{"compound": "elementary step SiH4* ⟶ SiH3* + H* on a Rh(111) surface precovered with hexafluoroacetylacetonate at 1.3 nm⁻²", "system": "1.57 nm² cell, hfac: hexafluoroacetylacetonate", "method": "rev-vdW-DF2", "remark": "this method missed its lab check on clean surfaces' barriers; no saddle, as the path falls straight to the products; further bonds break past the saddle", "peak energy of the proposed pathway relative to the adsorbed products at infinite separation [eV]": 2.76, "apparent barrier along the proposed path, referenced to the gas-phase reactant [eV]": -0.14}